Simulation summary

Crystal, Method, Smallest distance between two Cu atoms [Å]
the Σ13 (320)[001] symmetric tilt grain boundary in fcc Cu, r²SCAN, 2.27